adsorbate-free Si(100) with buckled Si-Si dimers in a p(2×2) arrangement, Cr atom (bonded to 6 C) of intact adsorbed Cr(CO)6, θ = 0.85 nm⁻²; HSE06 ΔSCF on r2SCAN+rVV10 geometries (remark: not checked against measurements; less sure, as electrons probably drifted into a level that the hole pulls down; less sure for a transition metal in a compound); ΔEB(Cr 2p3/2) relative to Cr bound to 6 C in Cr(CO)6(g) -1.42 eV
(2×2)-O_hcp/Ru(0001) at θ_O = 0.25, Cr atom (in C5CrO5; bonded to 5 C, and to 3 Ru of the surface) of reacted Cr(CO)6 (split into C5CrO5 (on Ru) and CO (on Ru)), θ = 0.99 nm⁻²; r2SCAN ΔSCF on r2SCAN+rVV10 geometries (remark: not checked against measurements; other products may be lower; less sure for a transition metal in a compound); Cr 2p3/2 binding energy shift relative to Cr bonded to 6 C in gas-phase Cr(CO)6, with the work function of the adsorbate-free surface added -2.42 eV; chromium 2p3/2 chemical shift (initial-state part, relative to chromium bonded to 6 C in Cr(CO)6 vapour, after adding the work function of the surface without adsorbates) 0.22 eV; core-hole screening part of ΔEB(Cr 2p3/2) relative to Cr coordinated by 6 C in Cr(CO)6(g), with the adsorbate-free work function Φ added -2.64 eV
bare RuAl(110), Cr atom (in C5CrO5; bonded to 5 C and O, and to 2 Al of the surface) of reacted Cr(CO)6 (split into C5CrO5 (on Al and Ru) and CO (on Al and Ru)), coverage 1.00 per nm²; r2SCAN ΔSCF on r2SCAN+rVV10 geometries (remark: not checked against measurements; other products may be lower; less sure for a transition metal in a compound); Cr 2p3/2 binding energy shift relative to Cr bonded to 6 C in gas-phase Cr(CO)6, with the work function of the adsorbate-free surface added -3.13 eV; chromium 2p3/2 chemical shift (initial-state part, relative to chromium bonded to 6 C in Cr(CO)6 vapour, after adding the work function of the surface without adsorbates) -0.29 eV; core-hole screening part of ΔEB(Cr 2p3/2) relative to Cr coordinated by 6 C in Cr(CO)6(g), with the adsorbate-free work function Φ added -2.84 eV
gaseous dichlorodioxochromium (CrO2Cl2), Cr atom (bonded to 2 O and 2 Cl), isolated, in vacuum; HSE06 ΔSCF on r2SCAN+rVV10 geometries (remark: functionals disagree widely; less sure for a transition metal in a compound); ΔEB(Cr 2p3/2) relative to Cr bound to 6 C in Cr(CO)6(g) 5.95 eV